{"formula": "amorphous As45Ge20Se35", "xc": "r2SCAN+rVV10", "remark": "a learned potential made the glass", "electronic dielectric constant": 10.7, "ε_static": 13.7}